formula	case	method	remark	ΔG_rxn (25 °C, each gas at 1 bar) [eV]	ΔG_rxn (400 °C, each gas at 1 bar) [eV]	ΔG_rxn (900 °C, each gas at 1 bar) [eV]
hydrogen-free silicon oxycarbide glass with 9 atomic percent carbon (simulated as Si₄₂C₁₀O₆₄)	reaction Si-C + HF → Si-F + H-C of one molecule with one Si-C bond, at one 1.89 Å bond picked as typical, with the attacked Si bonded to 2 O and 2 C, and the leaving C to 4 Si at angles of 84°, 103° and 112° to the bond	r2SCAN+rVV10	this method missed its lab check on reaction energies; the glass is a bond-switching model	0.06	0.68	1.48